Computed values

According to SevenNet-l3i5 (machine-learned potential), Al$_{2}$Ga$_{2}$N$_{3}$As (#25) (remark: doubtful: it relaxed to a cell whose proportions differ from the given one's by over 8%) has an enthalpy of formation of -0.61 eV per atom.

At the HSE06 level, ZnCd$_{5}$S$_{2}$Te$_{4}$ (#156) shows an enthalpy of formation of -0.63 eV per atom.

According to r2SCAN+SOC, Hg$_{3}$BeTe$_{3}$S (#160) has an enthalpy of formation of -0.28 eV per atom.

According to r²SCAN, CuKS (#194) has an enthalpy of formation of -0.85 eV per atom.

At the r2SCAN+rVV10 level, IrMoTa$_{2}$ (#123) shows an enthalpy of formation of -0.42 eV per atom.

At the RPA@r2SCAN level, Au$_{2}$ScCdSi$_{2}$ (#187) shows an enthalpy of formation of -0.35 eV per atom.

At the PBEsol level, ZnCaBa$_{2}$C$_{4}$O$_{12}$ (#6) shows an enthalpy of formation of -2.11 eV per atom.

At the r2SCAN+rVV10 level, Al$_{2}$Cu$_{2}$NiIrW$_{2}$ (#115) (remark: doubtful: it includes the strain energy of another functional's geometry) shows an enthalpy of formation of -0.01 eV per atom.

At the LDA level, SnCuAu$_{2}$ (#6) (remark: doubtful: it includes the strain energy of another functional's geometry) shows an enthalpy of formation of 0.01 eV per atom.

At the r2SCAN+D3(BJ)-ATM level, Li4TiSnO6 (C2/m) shows an enthalpy of formation of -2.47 eV per atom.

At the HSE06 level, Mo$_{7}$Ta (#139) (remark: doubtful: it includes the strain energy of another functional's geometry) shows an enthalpy of formation of -0.06 eV per atom.

At the optB88-vdW level, Au2ZnSiTe4 (I-42m) shows an enthalpy of formation of -0.03 eV per atom.